{"compound": "monoclinic NdP₅", "space_group": "No. 11", "system": "(100) surface plane, Nd-terminated, with 3 P beneath", "method": "DFT-r2SCAN", "perpendicular relaxation of the outermost neodymium atoms away from the slab's central plane [angstrom]": -1.29}
{"compound": "hexagonal NiPdP", "space_group": "No. 189", "system": "(112̄1) surface plane, NiP-terminated, with Pd beneath and, on the other side, terminated by 2 P, with 2 Pd beneath", "method": "DFT-r2SCAN", "mean E_surf [J m-2]": 0.86, "average tensile surface stress (τ_11 + τ_22)/2 [N/m]": 3.2}
{"compound": "zinc-blende aluminum monophosphide", "space_group": "No. 216", "system": "Al on the P site (Al_P)", "method": "DFT-HSE06", "remark": "further charges may be stable", "emission bandwidth at 300 K for hole capture by a center of charge 0 [eV]": 0.35}
{"compound": "CaGeSiO5", "space_group": "C2/c", "system": "La on Ca's site, in the growth that favours it most", "method": "r²SCAN with HSE06 band edges", "defect formation energy of the +1 charge state for E_F at the valence band edge [eV]": -2.71, "defect formation energy of the -1 charge state for E_F at the valence band edge [eV]": 7.71}